Relaxed structures from a DFT study of a 5-layer stack of InSe in AbbA BccB CaaC AbbA CaaC stacking; sites lettered from the bottom, anions in capitals

They can include metastable forms, forms that only their symmetry keeps from distorting, and reference structures, such as a clean host or a free molecule. Many lattices were held, and may come from another functional.

A free-standing sheet (10 In and 10 Se atoms), relaxed in r2SCAN+rVV10:
20
Lattice="3.4685 -2.0026 0 3.4685 2.0026 0 0 0 54" pbc="T T F"
Se 0 0 7.405
In 2.312 0 8.684
In 2.312 0 11.472
Se 0 0 12.752
Se 2.312 0 15.873
In 4.625 0 17.151
In 4.625 0 19.938
Se 2.312 0 21.217
Se 4.625 0 24.329
In 0 0 25.607
In 0 0 28.394
Se 4.625 0 29.673
Se 0 0 32.784
In 2.312 0 34.062
In 2.312 0 36.849
Se 0 0 38.128
Se 4.625 0 41.247
In 0 0 42.526
In 0 0 45.314
Se 4.625 0 46.594

A free-standing sheet (10 In and 10 Se atoms), relaxed in rev-vdW-DF2:
20
Lattice="3.4942 -2.0174 0 3.4942 2.0174 0 0 0 54" pbc="T T F"
Se 0 0 7.47
In 2.329 0 8.769
In 2.329 0 11.573
Se 0 0 12.875
Se 2.329 0 15.886
In 4.659 0 17.185
In 4.659 0 19.99
Se 2.329 0 21.292
Se 4.659 0 24.298
In 0 0 25.598
In 0 0 28.403
Se 4.659 0 29.704
Se 0 0 32.71
In 2.329 0 34.01
In 2.329 0 36.815
Se 0 0 38.114
Se 4.659 0 41.124
In 0 0 42.426
In 0 0 45.23
Se 4.659 0 46.528

A free-standing sheet (10 In and 10 Se atoms), relaxed in optB86b-vdW:
20
Lattice="3.4831 -2.011 0 3.4831 2.011 0 0 0 54" pbc="T T F"
Se 0 0 7.452
In 2.322 0 8.757
In 2.322 0 11.555
Se 0 0 12.862
Se 2.322 0 15.875
In 4.644 0 17.179
In 4.644 0 19.978
Se 2.322 0 21.285
Se 4.644 0 24.296
In 0 0 25.601
In 0 0 28.4
Se 4.644 0 29.707
Se 0 0 32.717
In 2.322 0 34.022
In 2.322 0 36.82
Se 0 0 38.125
Se 4.644 0 41.137
In 0 0 42.444
In 0 0 45.242
Se 4.644 0 46.546

A free-standing sheet (10 In and 10 Se atoms), relaxed in LDA:
20
Lattice="3.422 -1.9757 0 3.422 1.9757 0 0 0 54" pbc="T T F"
Se 0 0 7.978
In 2.281 0 9.259
In 2.281 0 12.001
Se 0 0 13.288
Se 2.281 0 16.157
In 4.563 0 17.442
In 4.563 0 20.186
Se 2.281 0 21.473
Se 4.563 0 24.342
In 0 0 25.627
In 0 0 28.371
Se 4.563 0 29.658
Se 0 0 32.528
In 2.281 0 33.814
In 2.281 0 36.557
Se 0 0 37.843
Se 4.563 0 40.712
In 0 0 41.999
In 0 0 44.741
Se 4.563 0 46.023
